compound  case  method  remark  QCC C_Q for Zn-67 [MHz]
non-crystalline InGaZnO4  Zn atom (bonded to 4 O; to 5 O without the defect; 2.45 Å from the defect) at an O vacancy (charge +2; the missing O was bonded to 3 In and 1 Zn; nearest metals In at 2.2 Å, In at 2.4 Å, Zn at 2.5 Å, In at 2.5 Å and Zn at 3.1 Å)  LAK on r2SCAN geometries  such values missed their lab check; a learned potential made the glass  21.9